compound  symmetry  method  average DOS within approximately ±0.2 eV of the Fermi level [states/eV per atom]
SnTiTe₄  P2/m, no. 10  DFT (PBE)  0.502